{"compound": "Ag(111) slab, initially bare, with I surface coverage of 3.5 atoms per square nanometre", "system": "simulation cell with a 0.86 nm² cross-section parallel to the surface", "method": "r²SCAN+rVV10", "remark": "from a provisional projection", "⟨ICOHP⟩ of the I–Ag bonds of an fcc-site I adatom bonded to 3 Ag [eV]": -0.94, "ICOBI_avg(I–Ag) for fcc-hollow I adatoms each bound to 3 Ag": 0.18}